First-principles data

rev-vdW-DF2//r²SCAN+rVV10 predicts that the reaction Si2Cl6 → SiCl3* + SiCl3* (dissociative adsorption; SiCl3 = trichlorosilyl) on bare Cu2O(111) (1.24 nm² surface cell) (remark: not checked against measurements; other bonds change too) has a final-state energy referenced to the separated reactants of -2.69 eV. RPBE//rev-vdW-DF2 predicts that SiH2CH3 on Si-terminated CoSi2(111) with 16.1 preadsorbed Si atoms per nm² (1.12 nm² surface supercell) (remark: the same calculation in rev-vdW-DF2 missed its lab check on clean surfaces) has a ΔE_form with CH4, SiH4 and H2 gases as the energy reference of 0.00 eV and an adsorption energy relative to that on the clean surface (positive = destabilized) of -0.01 eV. HSE06-D3(BJ)//r²SCAN+rVV10 with a ωB97M-V cluster correction predicts that the reaction N-Zr(NEtMe)3* + NH3 + NH3 → N-Zr(NH2)(NEtMe)2* + HNEtMe + NH3 (co-reactant's ligand exchange; following N-H* + Zr(NEtMe)4 → N-Zr(NEtMe)3* + HNEtMe; the grafted Zr is bonded to one NH and one NH2 of the surface) on NH2/NH-terminated β-Si3N4(0001) (6.0 and 6.0 nm⁻², respectively) (1.50 nm² surface cell) (remark: r2SCAN+rVV10 missed its lab check on barriers; a higher saddle may lie on the way) has a barrier height ΔE‡ referenced to the adsorbed reactant state of 1.54 eV, a transition state energy E_TS referenced to the non-interacting reactants of 0.56 eV and a reverse activation barrier E_a,r with respect to the adsorbed products of 0.91 eV. rev-vdW-DF2 gives a bilayer of ZrSSe (Se-Zr-S from the bottom) on GaSe sliding from AbbA BaC to AbbA CbA stacking (stacking written from the bottom layer up, anion sites capitalized, lattice mismatch fully accommodated by strain) (remark: not checked against measurements; sensitive to the choice of valence shells) an interlayer binding energy (in AbbA CbA stacking) of 18.23 meV/Å², an interlayer sliding barrier from the AbbA CbA stacking of 26.01 meV per unit cell, a sliding barrier per area (out of AbbA CbA stacking) of 2.138 meV/Å², a sliding barrier starting from the AbbA BaC stacking configuration of 6.64 meV per unit cell and a peak interlayer shear stress (out of AbbA CbA stacking) of 436 MPa. r²SCAN on r²SCAN+rVV10 geometries gives intact adsorbed GaMe3 on AlN(10-10) with one OH on each surface Al atom and one H on each surface N atom (adsorbate coverage of 1.08 per nm²) (remark: the surface is metastable, as it has a lower form) an E_vac(with adsorbate) − E_vac(without adsorbate) of 0.57 eV. ωB97M-V/C-PCM//B3LYP-D4 gives the aqueous oxidation of the Ge-H bond of Ge(SiH3)3-H (a SiGe cluster model) by H2O2 with F⁻ (3 extra explicit H2O, preassociated etchant at 1 mol/L, concerted oxidation) (remark: this method missed its lab check; the change with temperature is unreliable; B3LYP-D4 and ωB97M-V disagree, so the saddle may be misplaced; probably too high, as this functional overestimates saddles with a long O-O bond; ωB97M-V's barriers for Ge and SiGe are far above those from measured etch rates) a log10 of the per-bond transition state theory rate in s⁻¹ at 80 °C with 1 M preformed etchant complex of -12.5. one-shot HSE06 on r²SCAN+rVV10 orbitals and geometries gives an unsupported 6-cation-layer slab model of the rutile (P42/mnm) TiO2 (110) surface (bare 2×1 slab cell with 2 N on O sites and 1 vacant O site per 38 Å² cell, dopants in the outermost cation layer) (remark: the same calculation in r2SCAN+rVV10 missed its lab check) a dopant segregation energy ΔE_seg from the middle of the film (negative when favoured) of -0.393 eV per N. r²SCAN ΔSCF on r²SCAN+rVV10 geometries gives a surface Al atom (bonded to 3 O, and to N of the adsorbate; 0.2 Å below the adsorbate-free surface's top heavy atom) beside intact adsorbed aniline on bare amorphous Al2O3 (coverage 0.90 per nm²) (remark: one small patch, and a learned potential made the glass) an Al 2p3/2 BE shift from the substrate signal of -0.68 eV, an initial-state Al 2p3/2 chemical shift referenced to the substrate signal of -0.91 eV and a final-state (screening) contribution to the Al 2p3/2 binding energy shift from the substrate line of 0.23 eV. r²SCAN+rVV10 gives antipolar o-Hf0.5Zr0.5O2 (Pbca) with 3.12% Be cation substitution compensated by 1.56% vacancies on the O sublattice (epitaxially strained to the (001) plane of the polar phase at +2% biaxial strain, in its own lowest-energy orientation, single Zr16Hf15BeO63 SQS) (remark: not checked against measurements) a shortest cell edge in the pseudocubic setting of 4.936 angstrom, a median of the three pseudocubic lattice parameters of 5.139 angstrom and a length of the longest pseudocubic cell edge of 5.349 angstrom. r2SCAN predicts that the Ge_Al substitution in the Mo(110)/amorphous Al2O3/Mo(110) sandwich containing 6.2 extra O per nm² (interface 1, 2.4 Å from the electrode's outermost plane, site with 5 O neighbours, 8.9×10¹³ per cm²) (remark: one site in one model) has a Bader electron transfer from the defect to the electrode of -0.25, a length of the shortest bond formed by the Ge atom, with O of 1.840 angstrom and a Bader charge of the Ge atom of 1.48 e. r²SCAN with a full core hole gives an O atom (of a hydroxyl; neighbours Ga at 1.90 Å (which has 4 O), Zn at 2.11 Å (5 O), Zn at 2.14 Å (5 O); H at 1.000 Å; 1.0 Å from the defect) at interstitial H (charge +1; as a hydroxyl; nearest metals Ga at 2.3 Å, Zn at 2.4 Å, Ga at 2.5 Å, Ga at 2.5 Å and Zn at 2.6 Å) in amorphous Ga-Zn oxide (Ga:Zn = 2:1) (remark: such values missed their lab check; a learned potential made the glass) an O K-edge XAS onset shift vs. the same atom in the defect-free structure of 1.85 eV and a centre-of-gravity shift of the O K-edge absorption spectrum with respect to the same atom in the defect-free cell of 0.59 eV. HSE06-D3(BJ)//r²SCAN+rVV10 predicts that the reaction BH3(g) + Cl* → BH2* + HCl(g) (exchange with a surface group; the two bonds swap partners) at a surface Si atom on (111) face of silicon capped with chlorine atoms (surface cell area 1.15 nm²) (remark: not checked against measurements) has an overall reaction energy, from separated reactants to separated products of 0.65 eV.